Computed values

HSE06+D3(BJ) predicts that Ge<sub>O</sub> in AgCNO (P2<sub>1</sub>/m) (substituted fraction x = 1/8) (remark: doubtful: the result may have an error that comes from the set-up or the analysis) has a maximum atom-resolved spin moment of 0.224 Bohr magnetons.
r2SCAN+rVV10 predicts that Cs<sub>6</sub>Na<sub>2</sub>Pb<sub>7</sub>Sb (P1) (short dopant–dopant distance) (remark: doubtful) has a pair binding energy (negative = bound) of -0.164 eV.